Computed values

formula  space group  functional  remark  enthalpy of mixing ΔH_mix from the Cmmm end members Ni5Ag3 and Co5Ag3 [meV/atom]
Co3Ni2Ag3  No. 65  EAM (force field)  doubtful: the cell and its end members may not have kept one structure  0.962